Q: What does r²SCAN+rVV10 give for GaSBr (C2/m)?
A: The hole mass (harmonic mean over directions) is 0.855 m_e.

Q: What does r²SCAN give for Ag2PbTiS2Se2 (C2) (on the lattice of Ag2PbSnS2Se2)?
A: The lowest optical phonon at the zone centre (negative if imaginary) is 13.70 cm⁻¹.